Simulation summary

Calculations on the band of the bend of OH bonded to Si (one mode per cell) at the reacting site after the step O-H* + Ir(EtCp)(cod) → O-Ir(cod)* + EtCpH (cod = 1,5-cyclooctadiene) on α-cristobalite SiO2(101) with 4.9 single silanols per nm² (1.6 nm² cell) with r2SCAN+rVV10 (remark: not checked against measurements; the product may have lower forms) yield an infrared intensity I_⊥ (per cell, field perpendicular to the surface plane) of 84 km/mol.

With PBEsol, we obtain for the band of the antisymmetric Hf-N stretch of N bonded to two C and Hf (mixed with the rock of CH3 bonded to C; one mode per cell) at the reacting site after the step Si-H* + Hf(NEtMe)4 → Si-Hf(NEtMe)3* + HNEtMe on Si(111), with one H on each top Si atom (1.2 nm² cell) (remark: not checked against measurements; the product may have lower forms) an infrared intensity I_⊥ (per cell, field perpendicular to the surface plane) of 0.0 km/mol.